Calculated properties

| Crystal | Symmetry | Functional | Remark | Energy of mixing ΔE_mix (reference states: NaMoO3 and LiMoO3, both in space group R-3c) [meV/atom] |
|---|---|---|---|---|
| NaLiMo2O6 | R32 | GGA-PBEsol | doubtful: the cell and its end members may not have kept one structure | 18.66 |